Calculated properties

[HSE] ZrCuAl intermetallic (P-62m, #189), (10-10) surface plane, 5.7-Å-thick slab: workfunction = 3.4 eV
[EAM (force field)] Ti2Pt6Cu3Ag intermetallic (Cm, #8) (remark: doubtful: it relaxed to a cell whose proportions differ from the given one's by over 8%): volume per atom = 14 Å^3/atom
[GAM] barium strontium calcium sulfide Ba2SrCaS4 (Cmmm, #65): volume per atom = 30 Å^3/atom
[r2SCAN+D3(BJ)-ATM] GaAlB2P4(010) surface (Cm, #8), 8.7-Å-thick slab: CBM depth below vacuum = 4.6 eV